Computed values

1. PdAuAl4 in P4/mmm, (101) surface, 10.3 Å film: HSE06 hybrid DFT calculated band gap 0.00 eV
2. Pb$_{4}$CdS$_{5}$ in #87, (001) surface, film 8.8 angstroms in thickness: HSE06 hybrid DFT calculated band gap 1.84 eV
3. BeZn2Se2Te in P3m1, (11-20) surface, 8.0 Å film: HSE06 hybrid DFT calculated band gap 2.99 eV
4. orthorhombic gersdorffite (nickel sulfarsenide), (010) surface, film 16.8 angstroms in thickness: DFT-LDA calculated band gap 0.00 eV
5. Ir$_{2}$NiO$_{6}$ in #136, (001) surface, film 18.5 angstroms in thickness: BEEF-vdW calculated band gap 0.00 eV
6. SnGe$_{4}$S$_{2}$Se$_{3}$ in #160, (11$\bar{2}$0) surface, film 3.9 angstroms in thickness: HISS calculated band gap 1.83 eV
7. beryllium telluride (BeTe) in #216: GW (G₀W₀@PBE) calculated band gap 2.77 eV [expt.: band gap = 2.8 eV (zinc blende, 300 K, indirect, optical reflection)]
8. MgMnSTe in #26: DFT (PBEsol) calculated band gap 0.64 eV
9. YbNi$_{4}$P$_{2}$ in #136: r2SCAN-L (remark: 4f levels left out) calculated band gap 0.00 eV [expt.: band gap = 0 eV (metallic, no gap)]
10. Mg2HgZnTe4 in P3m1: SG4 calculated band gap 0.52 eV
11. Hf2PdCu2 in P4/mbm, (100) surface, 3.4 Å film: DFT (PBEsol) calculated band gap 0.00 eV
12. RuIr$_{3}$ in #123, (110) surface, film 5.7 angstroms in thickness: HSE06 hybrid DFT calculated band gap 0.00 eV
13. FePt2Ga in I4/mmm, (100) surface, 3.9 Å film: DFT (PBEsol) calculated band gap 0.00 eV
14. Ta$_{8}$Ru in #139, (100) surface, film 9.7 angstroms in thickness: HISS calculated band gap 0.00 eV
15. ordered W$_{1.5}$Mo$_{1.5}$Al in #155: optPBE-vdW calculated band gap 0.00 eV
16. MgAg$_{2}$GeSe$_{4}$ in #5: mBJ calculated band gap 1.54 eV